CuAlS2 (P-4m2) | r²SCAN | mean force-constant self-term for Cu 67 N/m | mean force-constant self-term for Al 195 N/m | mean force-constant self-term for S 174 N/m